Computed values

At the r2SCAN ΔSCF level, a Ga atom (neighbours O at 1.91, 1.92, 1.95, 1.97 and 1.99 Å; nearest metal In at 3.09 Å) in low-density amorphous InGaZnO4 (5.53 g/cm³) (melt-quench model no. 2, without defects) (remark: not checked against measurements; a learned potential made the glass) shows a Ga 2p chemical shift in binding energy, referenced to the average of all Ga sites in the defect-free film of 0.04 eV.